r²SCAN+rVV10 predicts that Be on Sb's site in orthorhombic Sb2Se3 [Pnma] (on the 4c site with 6 Se neighbours at a mean 2.95 Å) has a nearest-neighbor Be-Se distance (charge state +1) of 2.21 Å, a beryllium displacement from the lattice site in the +1 charge state of 0.84 Å, a nearest-neighbor Be-Se distance (charge state -1) of 2.14 Å and a beryllium displacement from the lattice site in the -1 charge state of 1.21 Å.